We ran r2SCAN on ZrNi5 (P63mc) and found that its net magnetic moment μ is 0.3 Bohr magnetons per atom. When Pb2YSbO6 (R3, #146) is calculated with HSEsol, the net magnetic moment μ is 0.0 Bohr magnetons per atom. We ran r2SCAN+rVV10 on RbAsSeS5 (Pmn2_1, #31) and found that its net magnetic moment μ is 0.0 Bohr magnetons per atom. We ran r2SCAN on NbV7S14 (P-3) (remark: the magnetic order is undecided) and found that its net magnetic moment μ is 0.5 Bohr magnetons per atom. When RhCuZn2Sb2 (I-42d, #122) is calculated with r2SCAN+rVV10, the net magnetic moment μ is 0.0 Bohr magnetons per atom. We ran r2SCAN on Sr5Nb16O32 (C2, #5) and found that its net magnetic moment μ is 0.0 Bohr magnetons per atom. When Zn2Ti3O8 (Pc) is calculated with r2SCAN, the net magnetic moment μ is 0.0 Bohr magnetons per atom. We ran r2SCAN on SrSi8As3 (C2/m, #12) and found that its net magnetic moment μ is 0.0 Bohr magnetons per atom.